DFT results

## NaScAs2O7 (space group C2)
r²SCAN results
distance to the next valence band: 0.13 eV